Simulation summary

ZnP2Cl (space group P21/c), Si dopant on a P site (Si(P)) by the study of a defect (r2SCAN+rVV10, against HSE06's band edges) -> defect's formation energy in mid-gap, under the growth that favours it 1.17 eV
SiB2O5 (space group P212121), H interstitial defect (H(i)) by the study of a defect (r2SCAN, against HSE06's band edges) -> defect's formation energy in mid-gap, under the growth that favours it 2.07 eV
pre-perovskite PbTiO3 (space group I4/m), Al on Ti's site by the study of a defect (r2SCAN, against HSE06's band edges, with one trapped carrier's self-interaction removed) -> defect's formation energy in mid-gap, under the growth that favours it 0.26 eV, peak energy of the acceptor's emission 1.60 eV, defect's classical barrier to capture 0.60 eV
TaS2Cl2 (space group Fddd), H interstitial defect (H(i)) by the study of a defect (r2SCAN, against HSE06's band edges) -> defect's formation energy in mid-gap, under the growth that favours it 1.42 eV
Ge5As4 (space group P21/m), In on Ge's site by the study of a defect (r2SCAN, against HSE06's band edges) -> defect's formation energy in mid-gap, under the growth that favours it 0.81 eV
strontium peroxide (space group Immm), Rb dopant on a Sr site (Rb(Sr)) by the study of a defect (r2SCAN, against HSE06's band edges, with one trapped carrier's self-interaction removed) -> defect's formation energy in mid-gap, under the growth that favours it -0.25 eV
B2AsP (space group Cmmm), interstitial H by the study of a defect (r2SCAN, against HSE06's band edges) -> defect's formation energy in mid-gap, under the growth that favours it 2.41 eV
Hf3GeO8 (space group I-42m), Cu interstitial defect (Cu(i)) by the study of a defect (r2SCAN, against HSE06's band edges) -> defect's formation energy in mid-gap, under the growth that favours it 3.72 eV, mid-gap cost of interstitial Cu from its element 3.72 eV
Sr2AuAs (space group Fm-3m), interstitial H by the study of a defect (r2SCAN+rVV10, against HSE06's band edges) -> defect's formation energy in mid-gap, under the growth that favours it 1.42 eV
Mg2SeS (space group Pmc21), Li dopant on a Mg site (Li(Mg)) by the study of a defect (r2SCAN, against HSE06's band edges, with one trapped carrier's self-interaction removed) -> defect's formation energy in mid-gap, under the growth that favours it 0.34 eV
germanium diiodide (space group P63/m), H interstitial defect (H(i)) by the study of a defect (r2SCAN+rVV10, against HSE06's band edges) -> defect's formation energy in mid-gap, under the growth that favours it 1.50 eV, formation energy of interstitial H⁺ at the valence-band top 1.31 eV
SbTe2 (space group C2/m), H interstitial defect (H(i)) by the study of a defect (r2SCAN+rVV10, against HSE06's band edges) -> defect's formation energy in mid-gap, under the growth that favours it 1.43 eV
chalcopyrite-type zinc silicon phosphide, H interstitial defect (H(i)) by the study of a defect (r2SCAN, against HSE06's band edges) -> defect's formation energy in mid-gap, under the growth that favours it 1.71 eV
luzonite Ga3AlAs4 (space group P-43m), interstitial H by the study of a defect (r2SCAN+rVV10, against HSE06's band edges) -> defect's formation energy in mid-gap, under the growth that favours it 2.16 eV
wurtzite-stannite Cu2ZnGeS4 (space group Pmn21), P on S's site by the study of a defect (r2SCAN, against HSE06's band edges) -> defect's formation energy in mid-gap, under the growth that favours it 0.93 eV
wurtz-stannite Li2CdSiS4, P dopant on a S site (P(S)) by the study of a defect (r2SCAN, against HSE06's band edges) -> defect's formation energy in mid-gap, under the growth that favours it 1.45 eV
Pb2ScNbO6 (space group R3), Tl on Pb's site by the study of a defect (r2SCAN, against HSE06's band edges) -> defect's formation energy in mid-gap, under the growth that favours it -0.23 eV
Al16P8I13Br11 (space group P1), Te dopant on an I site (Te(I)) by the study of a defect (r2SCAN, against HSE06's band edges) -> defect's formation energy in mid-gap, under the growth that favours it 0.69 eV
GeSi13C14 (space group P3), B dopant on a C site (B(C)) by the study of a defect (r2SCAN+rVV10, against HSE06's band edges, with one trapped carrier's self-interaction removed) -> defect's formation energy in mid-gap, under the growth that favours it 1.67 eV
AgAu2TaSe4 (space group P-42m), H interstitial defect (H(i)) by the study of a defect (r2SCAN+rVV10, against HSE06's band edges) -> defect's formation energy in mid-gap, under the growth that favours it 1.41 eV
B1 magnesium sulfide, Cu dopant on a Mg site (Cu(Mg)) by the study of a defect (r2SCAN, against HSE06's band edges) -> defect's formation energy in mid-gap, under the growth that favours it 0.67 eV
Be7HgPo6Te2 (space group C2), H interstitial defect (H(i)) by the study of a defect (r2SCAN, against HSE06's band edges) -> defect's formation energy in mid-gap, under the growth that favours it 1.26 eV
Cu3TaTeS3 (space group R3m), Ni dopant on a Cu site (Ni(Cu)) by the study of a defect (r2SCAN, against HSE06's band edges) -> defect's formation energy in mid-gap, under the growth that favours it 0.60 eV
germanium arsenide (space group R-3), In dopant on a Ge site (In(Ge)) by the study of a defect (r2SCAN, against HSE06's band edges) -> defect's formation energy in mid-gap, under the growth that favours it 0.82 eV